[HSE06] chalcopyrite ZnSiAs2, Pt(Zn), 1 out of 10: computed largest spacing between adjacent energy levels near the Fermi level = 0.855 eV, computed occupied-unoccupied gap = 0.855 eV; vs measured: undoped ZnSiAs2 (chalcopyrite, I-42d): band gap 1.7 eV (298 K)
[HSE06] Hf2NiSi3 in Fmmm, neutral Ni vacancy, 36-atom cell, from the pure elements (remark: doubtful: it includes the strain energy of another functional's geometry): defect formation enthalpy ΔHf = 1.4 eV
[MS0] Cs2WO2F4 in C2/m, no. 12 (remark: doubtful: it includes the strain energy of another functional's geometry): enthalpy of formation = -2.6 eV per atom
[r²SCAN] Nb2Te3 (010) surface in P2_1/m, no. 11, slab thickness = 5.4 Å: VBM depth below vacuum = 4.9 eV
[HSE06] KICl2 in C2/c, (001) surface, 4.3 Å film: surface energy = 0.1 J/m2
[PBEsol] Ba3LaS4 in P2/c, no. 13, V(Ba)⁰ (site 2 of 3), 32-site supercell: D(E) averaged from about 0.4 eV below to about 0.4 eV above EF = 0.233 states/eV per atom
[r²SCAN] Y2AgZn4Al3 in C222, Co substituting for Zn (site 2 of 3), 1 in 12 (remark: doubtful): substitution energy = 0.5 eV
[HSE06] La8Ge5Sb in I-4, no. 82, Sb(Ge)⁰ (site 2 of 2), 28-site supercell: D(E) averaged from about 0.4 eV below to about 0.4 eV above EF = 0.558 states/eV per atom
[HISS] Sc3GaO in Cmcm: computed band gap = 0.0 eV
[PET-OMat-S (machine-learned potential)] SrPd2Zn in C2/m, no. 12, V(Sr)⁰ (20-fold site), 36-atom host supercell, chemical potentials taken from the elemental phases: defect formation enthalpy ΔHf = 1.6 eV
[PET-OMat-S (machine-learned potential)] ordered In0.5Ga0.5As in Pmm2, no. 25, V(Ga)⁰ (site 1 of 2), 24-atom host supercell, chemical potentials taken from the elemental phases: defect formation enthalpy ΔHf = 3.0 eV
[r²SCAN] YFeIn5 in P4/mmm, no. 123, B(i)⁰, 28-site supercell: largest displacement of a host atom = 0.352 Å
[LDA] Au4In10Bi in P-1, no. 2, Bi(Au)⁰ (site 2 of 2), 30-atom host supercell, chemical potentials taken from the elemental phases (remark: doubtful: it includes the strain energy of another functional's geometry): defect formation enthalpy ΔHf = 1.0 eV
[HSE12] MgRh2 in P63/mmc: computed band gap = 0.0 eV
[HSE06] PdSn (11-20) surface in P6_3/mmc, no. 194, slab thickness = 4.1 Å: computed band gap = 0.0 eV; vs measured: bulk PdSn (B31, Pnma): band gap 0 eV (a metal, no gap)
[HSEsol] Ni4ZnAl3 in P4/mmm, no. 123: D(E) averaged from about 0.4 eV below to about 0.4 eV above EF = 0.319 states/eV per atom
[MACE-MPA-0 (machine-learned potential)] Y2Ir3PtSi4 in P-4m2, no. 115, V(Ir)⁰ (4-fold site), 30-atom host supercell, chemical potentials taken from the elemental phases: defect formation enthalpy ΔHf = 2.2 eV
[PBEsol] Ag2Cu2Al in P3m1, no. 156: stiffness matrix element C33 = 217.9 GPa, stiffness matrix element C44 = 46.02 GPa, polycrystalline Poisson's ratio ν (Hill average) = 0.335
[PBEsol] Sc4Rh2AuCu (10-10) surface in R-3m, no. 166, slab thickness = 4.0 Å: work function φ = 3.2 eV
[r²SCAN] CaZn2GaAl in I-4m2, (100) surface, 6.1 Å film: mean nearest-neighbour (NN) spacing = 2.617 Å, slab thickness between the outermost nuclei = 4.253 Å, closest atom–atom distance = 2.406 Å
[HSE06] MgPtAs (110) surface in F-43m, no. 216, slab thickness = 12.8 Å: D(E) averaged from about 0.2 eV below to about 0.2 eV above EF = 0.355 states/eV per atom
[HSE06] Pd4Au3Sn2 (001) surface in C2/m, no. 12, slab thickness = 8.4 Å (remark: doubtful: it includes the strain energy of another functional's geometry): surface energy = 1.2 J/m2
[r²SCAN] Rh3NiGa2 (11-20) surface in P-3m1, no. 164, slab thickness = 8.4 Å: D(E) averaged from about 0.2 eV below to about 0.2 eV above EF = 0.548 states/eV per atom, spin polarisation in the vicinity of the Fermi level = -42.72 %, highest spin magnetic moment among all atomic sites = 1.043 Bohr magnetons
[PBEsol] LaPt2Ni in C2/m, no. 12, Zr(La) (20-fold site), 1 out of 9: cell parameter a = 9.275 Å, cell length b = 5.355 Å, c-axis length = 8.948 Å, average distance from the dopant site to its 20 nearest neighbors = 3.240 Å, relative change in volume per atom = -0.945 %